Calculated properties

At the PBEsol level, Ti2WHf3 [P4/mmm, tetragonal] shows a V/N of 19 Å³/atom.
According to GLLB-SC, SrTiV2O8 [P-3m1, trigonal] (+3.6% (11-20) biaxial strain, out-of-plane dimension fixed) has a computed energy band gap of 4.1 eV.